Simulation summary

crystal, system, functional, remark, segregation energy from a substitutional site in bulk Cu (negative if bound) [eV]
Cr at the Σ5 (310)[001] symmetric tilt grain boundary in fcc Cu, "substituting for Cu 2.7 Å from the boundary plane, one solute atom per 0.81 nm²", r²SCAN, this method missed its lab check, 0.01
Ti at the Cu(111)/Al-terminated wurtzite AlN(0001) coincidence interface, "most open Cu site, solute density 1/0.72 nm⁻², coincidence cell 13:9, twist 13.9°, ε(AlN) = -2.2%, -2.2%", r²SCAN, "not checked against measurements; an idealized interface, with no sites tried inside the AlN", 0.06